Simulation summary

## AlGaN$_4$Sc$_2$ [P4/mmm, tetragonal]
SCAN results
theoretical smallest valence-to-conduction band gap at the same k-point: 1.284 eV

## LaO$_8$ScTa$_2$ [C2, monoclinic], -2% biaxial strain parallel to (100)
DFT-HSE06 results
theoretical smallest valence-to-conduction band gap at the same k-point: 5.423 eV

## GeSi3 [I-42d], -1.5% uniaxial strain along [100]
GFN1-xTB (tight binding) results
theoretical smallest valence-to-conduction band gap at the same k-point: 0.388 eV

## CaWO4 [I41/a]
mTASK results
theoretical smallest valence-to-conduction band gap at the same k-point: 5.526 eV

## SrSn4Se5 [Immm]
DFT-HSE06 results
theoretical smallest valence-to-conduction band gap at the same k-point: 0.561 eV

## ordered Si$_{0.5}$Ge$_{0.5}$ [Amm2, orthorhombic], +3% shear deformation between [100] and [001]
DFT-r2SCAN results
theoretical smallest valence-to-conduction band gap at the same k-point: 0.697 eV

## CsNO$_3$ [Pmmn, orthorhombic], -1% biaxial strain parallel to (100)
r2SCAN0 results
theoretical smallest valence-to-conduction band gap at the same k-point: 6.347 eV

## KCuH2 [I-42d]
HSE12+SOC results
theoretical smallest valence-to-conduction band gap at the same k-point: 4.375 eV
harmonic mean of the directional hole effective masses: 0.674 m_e

## GeS$_2$ [Pnnm, orthorhombic], in the PbS$_2$ lattice
DFT-HSE06 results
theoretical smallest valence-to-conduction band gap at the same k-point: 1.249 eV

## LiNbSe3 [R3c]
DFT-HSE06 results
theoretical smallest valence-to-conduction band gap at the same k-point: 1.404 eV

## orthorhombic LaO$_3$Y [Pnma, orthorhombic], +2.4% biaxial strain in (001), no Poisson relaxation
DFT-PBEsol results
theoretical smallest valence-to-conduction band gap at the same k-point: 4.366 eV

## ordered Zn$_{0.25}$Cd$_{0.75}$S [I$\bar{4}$2m, tetragonal]
evGW0@PBEsol results
theoretical smallest valence-to-conduction band gap at the same k-point: 2.286 eV